According to r2SCAN meta-GGA, scandium substituting for yttrium (Sc_Y) in trigonal YOF has a distance from the Sc atom to its nearest neighbour, O (charge -1) of 2.12 Å, a displacement of the Sc atom from the lattice site (charge -1) of 0.27 Å, a distance from the Sc atom to its nearest neighbour, O (charge -2) of 2.03 Å and a displacement of the Sc atom from the lattice site (charge -2) of 0.16 Å.